mBJ run on LiBiO3 (lithium bismuth oxide) in R-3c finished: CBM effective mass = 0.70 m_0
vdW-DF run on In5AlP6 in P-4m2 (remark: doubtful: the result may owe much to the strain of another method's geometry) finished: CBM effective mass = 0.09 m_0
DFT-LDA run on HgZnS2 in P3m1 finished: CBM effective mass = 0.08 m_0
GGA-PBEsol run on GeNbO8SiY in I-4m2 finished: CBM effective mass = 2.33 m_0
DFT-LDA run on Ca2S3SeZn2 in P3m1 finished: CBM effective mass = 0.21 m_0
GGA-PBEsol run on InGa5As6 in R3, on the lattice of InGa5P6 finished: CBM effective mass = 0.11 m_0
DFT-LDA run on In4Ga4SSe7 in P3m1, at 2 GPa finished: CBM effective mass = 0.08 m_0
GFN1-xTB (tight binding) run on AlB5N6 in P-62m, -1.5% uniaxial strain along [1-100] (remark: doubtful) finished: CBM effective mass = 1.21 m_0
r²SCAN run on Mg2CdZnS4 (magnesium cadmium zinc sulfide) in Cm finished: CBM effective mass = 0.22 m_0
rSCAN run on Pb2ZrHfO6 (lead zirconium hafnium oxide) in Pmm2 finished: CBM effective mass = 0.33 m_0
PBE+D3 run on GaInSSe in R3m finished: CBM effective mass = 0.12 m_0
GGA-PBEsol run on ordered Sc0.5Al0.5N in Cm, -3% uniaxial strain along [001] finished: CBM effective mass = 0.78 m_0